4H-SiC (space group P63mc), Ni on C's site, 4H polytype, quasi-cubic (k) C site, neutral, 1e20 defects/cm³ by PBEsol (partly with r2SCAN force constants) + T-matrix and Boltzmann transport (remark: the same calculation in r2SCAN missed its lab check; from a small supercell, whose images affect the defect strongly) => average phonon-defect scattering rate at 2 THz due to force-constant changes only 3.2 ns⁻¹, average phonon-defect scattering rate at 3 THz due to force-constant changes only 30 ns⁻¹, average phonon-defect scattering rate at 4 THz due to force-constant changes only 220 ns⁻¹, average phonon-defect scattering rate at 6 THz due to force-constant changes only 240 ns⁻¹, average phonon-defect scattering rate at 8 THz due to force-constant changes only 170 ns⁻¹, average phonon-defect scattering rate at 12 THz due to force-constant changes only 130 ns⁻¹